{"formula": "PdSnSb2", "sg": "Cmmm", "xc": "HSE06", "DOS within ~0.2 eV of E_F [states/eV per atom]": 0.430, "average Fermi velocity [10⁵ m/s]": 8.330}
{"formula": "RhAl (rhodium aluminide)", "sg": "P42/mmc", "xc": "HSE06", "DOS within ~0.2 eV of E_F [states/eV per atom]": 0.349}
{"formula": "V2W2CN", "sg": "I-4m2", "xc": "WC", "DOS within ~0.2 eV of E_F [states/eV per atom]": 0.472}
{"formula": "Hf2Zr2CN3", "sg": "P4mm", "xc": "revTPSS", "DOS within ~0.2 eV of E_F [states/eV per atom]": 0.290}
{"formula": "TiMo3", "sg": "Fm-3m", "xc": "WC", "DOS within ~0.2 eV of E_F [states/eV per atom]": 0.801, "average Fermi velocity [10⁵ m/s]": 5.604}
{"formula": "CaSrSb2As2", "sg": "Pm", "case": "on the lattice of BaSrSb2As2", "xc": "TM", "remark": "doubtful", "DOS within ~0.2 eV of E_F [states/eV per atom]": 0.264}
{"formula": "Sr2RuGa", "sg": "R3m", "case": "at 4.5 GPa", "xc": "HSEsol", "DOS within ~0.2 eV of E_F [states/eV per atom]": 0.713, "average Fermi velocity [10⁵ m/s]": 4.041}
{"formula": "TiIrGe", "sg": "P-6m2", "case": "+1.5% uniaxial strain along [0001]", "xc": "optB88-vdW", "DOS within ~0.2 eV of E_F [states/eV per atom]": 0.745, "average Fermi velocity [10⁵ m/s]": 3.779, "E(ε) − E(0) [meV atom⁻¹]": 3.573, "uniaxial normal stress (compression negative) [GPa]": 4.198}
{"formula": "SrMo2Si2C", "sg": "P4/mmm", "case": "+1.2% shear strain between [100] and [001]", "xc": "HSE06", "DOS within ~0.2 eV of E_F [states/eV per atom]": 0.274, "E(ε) − E(0) [meV atom⁻¹]": 0.705, "shear stress component [GPa]": 1.155}
{"formula": "V2CuS4", "sg": "Imm2", "case": "at p = 20 GPa", "xc": "WC", "DOS within ~0.2 eV of E_F [states/eV per atom]": 0.603}
{"formula": "HfNbRuZn", "sg": "I4/mmm", "case": "+1.12% [001]/[110] shear strain", "xc": "r2SCAN", "DOS within ~0.2 eV of E_F [states/eV per atom]": 0.675, "E(ε) − E(0) [meV atom⁻¹]": 0.379, "shear stress component [GPa]": 0.662}
{"formula": "Ca2Pt2Ga", "sg": "Immm", "case": "on the lattice of Ca2Pt2Sn", "xc": "WC", "DOS within ~0.2 eV of E_F [states/eV per atom]": 0.450}
{"formula": "La3N2", "sg": "R-3m", "xc": "r2SCAN+D3(BJ)", "DOS within ~0.2 eV of E_F [states/eV per atom]": 0.606}
{"formula": "CaRhNiSi2", "sg": "I-4m2", "case": "ε = +2.4% along [110], all other strain components zero", "xc": "PBEsol", "DOS within ~0.2 eV of E_F [states/eV per atom]": 0.586, "E(ε) − E(0) [meV atom⁻¹]": 5.109, "uniaxial normal stress (compression negative) [GPa]": 4.043}
{"formula": "VSnS2Se2", "sg": "Pm", "case": "at 6 GPa", "xc": "PBEsol+SOC", "DOS within ~0.2 eV of E_F [states/eV per atom]": 0.524, "highest spin moment of any atom [μB]": 0.847, "largest magnitude of the atomic orbital moment μ_L [μB]": 0.020}
{"formula": "PtCu2Sn2", "sg": "P-6m2", "xc": "r2SCAN", "DOS within ~0.2 eV of E_F [states/eV per atom]": 0.276, "ħω_p (directional average) [eV]": 5.332, "in-plane Drude plasma frequency [eV]": 5.562, "c-axis Drude plasma frequency [eV]": 4.840, "ρ × λ (directional average) [10⁻¹⁶ Ω m²]": 15.21, "resistivity–mean free path product in the basal plane [10⁻¹⁶ Ω m²]": 14.54}
{"formula": "Hf2NbSi", "sg": "P4/mmm", "case": "at the lattice parameters of Hf2NbGa", "xc": "HISS", "DOS within ~0.2 eV of E_F [states/eV per atom]": 0.641, "average Fermi velocity [10⁵ m/s]": 3.913}
{"formula": "D1a WNi4", "case": "uniaxially strained by +1.2% along [110]", "xc": "HSE06", "DOS within ~0.2 eV of E_F [states/eV per atom]": 0.508, "E(ε) − E(0) [meV atom⁻¹]": 1.144, "uniaxial normal stress (compression negative) [GPa]": 2.771}
{"formula": "GaAl2PAs2", "sg": "Immm", "xc": "r2SCAN+SOC", "DOS within ~0.2 eV of E_F [states/eV per atom]": 0.378}
{"formula": "Ba2CoZnN", "sg": "P4/mmm", "xc": "MS0", "DOS within ~0.2 eV of E_F [states/eV per atom]": 0.514}
{"formula": "A15 V3Ir", "case": "(111) biaxial strain, ε_∥ = +3.6%, ε_⊥ = 0", "xc": "r2SCAN+D3(BJ)", "DOS within ~0.2 eV of E_F [states/eV per atom]": 0.543, "E(ε) − E(0) [meV atom⁻¹]": 59.29, "average in-plane normal stress (+ tensile, − compressive) [GPa]": 18.31}
{"formula": "GeB", "sg": "Iba2", "xc": "PBEsol", "DOS within ~0.2 eV of E_F [states/eV per atom]": 0.143}
{"formula": "Pd2Au", "sg": "I4/mmm", "xc": "r2SCAN+SOC", "DOS within ~0.2 eV of E_F [states/eV per atom]": 1.173, "average Fermi velocity [10⁵ m/s]": 3.196}
{"formula": "HfPt2Ga", "sg": "P63/mmc", "xc": "LDA", "DOS within ~0.2 eV of E_F [states/eV per atom]": 0.436}